DFT results

| crystal | case | method | remark | result |
|---|---|---|---|---|
| aqueous oxidation of the Si-P bond of SiH2(OH)-PH2 (a cluster model of phosphorus-doped silicon) by H2O2 with HCl | 3 further explicit waters, etchant at 1 mol/L, its parts already together, a second alternative to the lowest path found, multistep oxidation | ωB97M-V/SMD//B3LYP-D4 | this method missed its lab check; probably too high, as this functional overestimates saddles with a long O-O bond | Gibbs energy barrier at 25 °C (largest rise from the reactants or any minimum reached first) 104.3 kJ/mol |
| the aqueous cleavage of the Si-O bond of Si(OH)2F-OSi(OH)3 (a cluster model of SiO2) by HF | no further explicit waters, etchant at 1 mol/L, an alternative to the lowest path found, associative path | PBE0-D3(BJ)/SMD//B3LYP-D4 | this method missed its lab check | Gibbs energy barrier at 25 °C (largest rise from the reactants or any minimum reached first) 102.5 kJ/mol |
| the aqueous cleavage of the Si-Ge bond of SiH(OH)2-GeH3 (a cluster model of SiGe) by OH⁻ with N(CH3)4⁺ | 3 further explicit waters, etchant at 1 mol/L, its parts already together, associative path | ωB97M-V/C-PCM//B3LYP-D4 | this method missed its lab check; ωB97M-V's barriers for Ge and SiGe are far above those from measured etch rates | Gibbs energy barrier at 25 °C (largest rise from the reactants or any minimum reached first) 37.9 kJ/mol; log10 of the Eyring rate per bond in s⁻¹ (25 °C, 1 mol/L of preassociated etchant) 6.2 |
| Si–C bond scission in Si(OH)$_{2}$F–CH$_{3}$ (low-k SiCOH cluster model) by HF together with H$_{3}$O⁺ in water | extra explicit H2O: 3, etchant: 1 mol/L, preassociated, mechanism: associative, path: alternative to lowest found | LC-ωPBE-D3(BJ)/SMD//B3LYP-D4 | this method missed its lab check | Gibbs energy barrier at 25 °C (largest rise from the reactants or any minimum reached first) 157.2 kJ/mol |
| oxidation of the Si-H linkage of cluster SiH(NH$_{2}$)$_{2}$-H (H-rich nitride/polysilazane model) by H$_{2}$O$_{2}$ in H2O | pathway other than the lowest located, oxidation via two or more elementary steps, 3 additional waters treated explicitly, 1 molar etchant | r²SCAN-D4/SMD//B3LYP-D4 | this method missed its lab check | Gibbs energy barrier at 25 °C (largest rise from the reactants or any minimum reached first) 65.8 kJ/mol |
| reaction of HF with Si(OH)$_{3}$–Ge(SiH$_{3}$)$_{3}$ (model compound for SiGe) that cleaves the Si–Ge linkage in aqueous solution | 3 added explicit waters, c(etchant) = 1 mol/L, along the associative path | ωB97M-V/C-PCM//B3LYP-D4 | this method missed its lab check; ωB97M-V's barriers for Ge and SiGe are far above those from measured etch rates | Gibbs energy barrier at 25 °C (largest rise from the reactants or any minimum reached first) 65.5 kJ/mol; log10 of the Eyring rate per bond in s⁻¹ (25 °C, 1 mol/L of etchant) 1.3 |
| aqueous-phase oxidation of the Ge-H bond in the Ge(GeH$_{3}$)$_{2}$(OH)-H cluster model of Ge by the HO$_{2}$⁻ anion | pathway other than the lowest located, oxidation via two or more elementary steps, 3 additional waters treated explicitly, 1 molar etchant | LC-ωPBE-D3(BJ)/SMD//B3LYP-D4 | this method missed its lab check; rough, as a constrained structure stands in for a saddle; ωB97M-V's barriers for Ge and SiGe are far above those from measured etch rates | Gibbs energy barrier at 25 °C (largest rise from the reactants or any minimum reached first) 148.3 kJ/mol |
| aqueous oxidation of the Si-H bond of SiH(CH3)2-H (a cluster model of hydrogen-rich SiC or SiCO) by HO2⁻ | single-step oxidation in 1 M etchant, 3 extra water molecules treated explicitly | PBE0-D3(BJ)/SMD//B3LYP-D4 | this method missed its lab check | Gibbs energy barrier at 25 °C (largest rise from the reactants or any minimum reached first) 78.1 kJ/mol; log10 of the Eyring rate per bond in s⁻¹ (25 °C, 1 mol/L of etchant) -0.9 |
| H$_{3}$PO$_{4}$ attack on a Ge(OH)F$_{2}$-OSiH$_{3}$ cluster representing oxidized SiGe with Ge–O bond rupture in aqueous medium | 3 added explicit waters, c(etchant) = 1 mol/L, along the associative path | r²SCAN-D4/SMD//B3LYP-D4 | this method missed its lab check | Gibbs energy barrier at 25 °C (largest rise from the reactants or any minimum reached first, even off the path) 36.6 kJ/mol; log10 of the Eyring rate per bond in s⁻¹ (25 °C, 1 mol/L of etchant) 6.4 |
| aqueous cleavage of the Si-O bond of the silicon oxynitride cluster model Si(NH$_{2}$)$_{3}$-OSiH$_{3}$ by HF with H$_{3}$PO$_{4}$ | microsolvated by 3 additional H2O, c(preassociated etchant) = 1 mol/L, associative path | ωB97M-V/SMD//B3LYP-D4 | this method missed its lab check; probably overstates the barrier, as another protonated group would leave first; a deeper minimum may come first, from which it would be higher | Gibbs energy barrier at 25 °C (largest rise from the reactants or any minimum reached first) 97.3 kJ/mol; log10 of the Eyring rate per bond in s⁻¹ (25 °C, 1 mol/L of preassociated etchant) -4.3 |
| the aqueous cleavage of the Mo-O bond of MoO2(OH)-OMoO2OH (a cluster model of MoO3) by Cl⁻ | 3 further explicit waters, etchant at 1 mol/L, a path on which the metal first binds the new group | LC-ωPBE-D3(BJ)/SMD//B3LYP-D4 | this method missed its lab check; the vibrations don't confirm a saddle; the metal has fewer neighbors than in many solids, so may react far more easily than its film; the metal may hold too few waters; ωB97M-V's barriers on metals are below measured ones; forms with a further bridge, which can be much lower, were left out | Gibbs energy barrier at 25 °C (largest rise from the reactants or any minimum reached first) 40.1 kJ/mol; log10 of the Eyring rate per bond in s⁻¹ (25 °C, 1 mol/L of etchant) 5.8 |
| aqueous cleavage of the Ge-Si bond of GeH2-Si on an edge of a ten-atom cage cut from silicon and capped with H, as on a (100) face, with Si elsewhere (a cluster model of SiGe) by water | direct pathway with no adduct intermediate, in pure water, 3 extra water molecules treated explicitly | LC-ωPBE-D3(BJ)/SMD//B3LYP-D4 | this method missed its lab check; rough, as its top isn't a saddle; ωB97M-V's barriers for Ge and SiGe are far above those from measured etch rates | Gibbs energy barrier at 25 °C (largest rise from the reactants or any minimum reached first) 193.9 kJ/mol; log10 of the Eyring rate per bond in s⁻¹ (25 °C, in pure water) -21.2 |
| the aqueous cleavage of the Si-N bond of Si(NHSiH3)(NH2)2-NHSiH3 (a cluster model of silicon nitride) by HO2⁻ (keeping its O-O bond) | 3 further explicit waters, etchant at 1 mol/L, an alternative to the lowest path found, associative path | ωB97M-V/C-PCM//B3LYP-D4 | this method missed its lab check; ωB97M-V's Si-N barriers are far below those from measured etch rates | Gibbs energy barrier at 25 °C (largest rise from the reactants or any minimum reached first) 65.3 kJ/mol |
| breaking of the gallium–oxygen bond by HF in water in the Ga(OH)$_{2}$(H$_{2}$O)–OSn(OH)$_{3}$ cluster model of indium, gallium, zinc or tin oxide (for example IGZO or ITO) | pathway with the entering group first bound to the metal, at 1 M etchant with 3 more explicit waters | ωB97M-V/SMD//B3LYP-D4 | this method missed its lab check; the metal has fewer neighbors than in many solids, so may react far more easily than its film; the metal may hold too few waters; ωB97M-V's barriers on metals are below measured ones; forms with a further bridge, which can be much lower, were left out | Gibbs energy barrier at 25 °C (largest rise from the reactants or any minimum reached first) 34.3 kJ/mol; log10 of the Eyring rate per bond in s⁻¹ (25 °C, 1 mol/L of etchant) 6.8 |
| Ge-Ge bond breaking by HF in aqueous germanium etching (cluster model Ge(GeH$_{3}$)(OH)$_{2}$-GeH$_{3}$) | no further explicit waters, etchant at 1 mol/L, direct path with no adduct | PBE0-D3(BJ)/SMD//B3LYP-D4 | this method missed its lab check; ωB97M-V's barriers for Ge and SiGe are far above those from measured etch rates | Gibbs energy barrier at 25 °C (largest rise from the reactants or any minimum reached first) 177.8 kJ/mol; log10 of the Eyring rate per bond in s⁻¹ (25 °C, 1 mol/L of etchant) -18.4 |
| oxidative attack of H$_{2}$O$_{2}$ on the Si–Si bond of Si(SiH$_{3}$)$_{2}$(OH)–SiH$_{3}$ (a cluster representing silicon) in water | pathway other than the lowest located, oxidation via two or more elementary steps, 4 additional waters treated explicitly, 1 molar etchant | ωB97M-V/C-PCM//B3LYP-D4 | this method missed its lab check | Gibbs energy barrier at 25 °C (largest rise from the reactants or any minimum reached first) 92.3 kJ/mol |